The reaction O-H* + SiMe3(NEt2) → O-SiMe3* + HNEt2 (SiMe3(NEt2) = (diethylamino)trimethylsilane) on a-Al2O3 with an OH site density of 7.2 sites/nm² (1.11 nm² cell) was studied in r²SCAN+rVV10 (remark: one patch of a glass that a learned potential made; the slab has a lower form), where its final-state (FS) bond length of the new Si–O bond equals 1.68 Å.
The etch step (*O)2Si(OH)2 + H2O(g) → (*O)Si(OH)3 + *OH (H2O breaking the Si-O back bond; once the site has reacted with 1 H2O) on OH-functionalized amorphous SiO2 at 4.1 OH/nm² (at the Si that starts bonded to O at 1.62, O at 1.63, O at 1.63 and O at 1.64 Å, whose 1.63 Å bond breaks, 1.45 nm² cell) was studied in r²SCAN+rVV10 (remark: one patch of a glass that a learned potential made; one site of one small amorphous model; the surface is metastable, as it has a lower form), where its equilibrium length of the product's new Si-O bond equals 1.65 Å and its equilibrium length of the product's new O-H bond equals 0.98 Å.